First-principles data

K2SnSeTe (P21/m, no. 11)
functional: r2SCAN
computed VBM–CBM gap: 1.07 eV

Sr2HfPtO6 (Fm-3m, no. 225)
functional: vdW-DF-C09
computed VBM–CBM gap: 1.90 eV

Nb2MoSe2Te4 (P3m1, no. 156)
functional: HSE06
computed VBM–CBM gap: 0.00 eV

InAl5Sb6 (Pm, no. 6), biaxial ε_∥ = -1%, (001) plane
functional: LDA
computed VBM–CBM gap: 0.91 eV

Si7C (Pm, no. 6), at a pressure of 5 GPa
functional: HSE06
computed VBM–CBM gap: 0.00 eV

Cu2CdSiS2Se2 (C2, no. 5), shear strain of +1.5% between the [100] and [010] directions
functional: HSE06
computed VBM–CBM gap: 1.88 eV

orthorhombic CsPbBr3 (Pnma), -0.5% biaxial strain in the (010) plane
functional: HSE06@PBE
computed VBM–CBM gap: 3.62 eV

anti-CdI2-type tantalum hemicarbide, biaxial ε_∥ = -3%, (10-10) plane
functional: LDA
computed VBM–CBM gap: 0.00 eV
lab value: unstrained Ta2C (P-3m1): band gap = 0 eV (a metal, no gap)

NaLi2Rh3S6 (R-3), +1.6% uniaxial strain along [0001], other dimensions held
functional: LDA
computed VBM–CBM gap: 0.80 eV

Ag5Te2Cl (C2/m)
functional: GW (G0W0 from HSE06)
computed VBM–CBM gap: 2.36 eV

chlorine (Cmce, no. 64), +2.25% [100] uniaxial strain, lateral dimensions fixed
functional: DSH
remark: doubtful: the step to a band edge, which was taken from another method's bands, may not hold here
computed VBM–CBM gap: 6.61 eV

In3Ga2PAs4 (Cm, no. 8)
functional: r2SCAN
computed VBM–CBM gap: 0.47 eV

Sn4Hg2S3Te3 (Pm, no. 6), at a pressure of 1 GPa
functional: HSEsol
computed VBM–CBM gap: 0.77 eV

beta-acetonitrile (MeCN) (Cmc21, no. 36), at a pressure of 2 GPa
functional: HSE06+D3
computed VBM–CBM gap: 7.74 eV

C2N2Te3 (Pnma, no. 62), (100) in-plane biaxial strain of +3.6%, no out-of-plane cell relaxation
functional: rVV10
computed VBM–CBM gap: 1.33 eV

BeSnPAs (Cc, no. 9)
functional: SCAN
computed VBM–CBM gap: 0.99 eV

Cd2Hg3Se2TeS2 (Pm, no. 6), at a pressure of 3 GPa
functional: HSE06
computed VBM–CBM gap: 0.53 eV

ErCoC (P42/mmc, no. 131), +1.6% [100] uniaxial strain, lateral dimensions fixed
functional: HSE06
computed VBM–CBM gap: 0.00 eV

ZrSnPtSe3Te3 (Cm, no. 8), (100) in-plane biaxial strain of +2.4%, no out-of-plane cell relaxation
functional: r2SCAN+rVV10
computed VBM–CBM gap: 0.00 eV

Zr4Pt7Ge6 (Im-3m, no. 229)
functional: AM05
computed VBM–CBM gap: 0.00 eV

ZrVMo2N4 (P2/m, no. 10), P2/m chemical order, 67% hetero-pairs
functional: PBEsol
computed VBM–CBM gap: 0.00 eV

MgAg2GeSe4 (C2, no. 5)
functional: MS1
computed VBM–CBM gap: 0.90 eV

C2N2S3 (Pnma, no. 62)
functional: GW (G0W0 from PBEsol)
computed VBM–CBM gap: 5.02 eV

CsKNb2O6 (Amm2, no. 38), in the RbKNb2O6 lattice
functional: HSE06
computed VBM–CBM gap: 3.78 eV